Calculated properties

Ag₃NO₃Se (No. 161), Mn_{Ag} defect, substituted fraction x = 1/12; r2SCAN+rVV10 (remark: doubtful: the moment doesn't fit the electron count, so bands are partly filled on this k-mesh); calculated widest gap near the Fermi level: 0.466 eV; calculated gap between filled and empty levels: 0.000 eV